Computed values

crystal  space group  system  functional  result
SrSn2O5  Cmcm, no. 63  -  HSE06  magnetization M 0.00 μ_B/atom
La4Be5B11O27F  P1, no. 1  -  r2SCAN+rVV10  heat of formation -3.08 eV/atom
Tl2ReTcS4  P1, no. 1  -  r2SCAN+rVV10  ρ 7.47 g/cm3; formation energy ΔE_cp relative to the most competing phases 13 meV/atom; cohesive energy 4.55 eV/atom
Te5S  C2  (201) surface  r²SCAN  γ_surf 0.14 J/m2
Li4Ag2Te3  P-3m1  -  r2SCAN+D4  theoretical band gap 0.79 eV
YCo3O6  Cmcm, no. 63  -  r²SCAN  average volume per atom 10.7 Å³ per atom
NaY6Bi2MgTe6  P3m1, no. 156  -  r²SCAN  phonon-limited resistivity at room temperature along the most conductive direction (r2SCAN) 46.96 μΩ·cm; resistivity anisotropy ρ_max/ρ_min (r2SCAN) 158.38; electrical resistivity due to phonon scattering at 77 K, calculated with Ziman's formula and the r2SCAN functional 13.98 μΩ·cm; temperature coefficient of resistivity (TCR) due to electron-phonon scattering at room temperature, calculated with r2SCAN 0.346 % per K; r2SCAN Drude scattering time τ at room temperature 8.5 fs; Drude plasma frequency calculated with r2SCAN 2.86 eV
TlSbO2  C2/c, no. 15  -  r2SCAN with the gap of HSE06, with independent particles  imaginary refractive index k of the film at 248 nm 1.41; film refractive index at 248 nm 2.74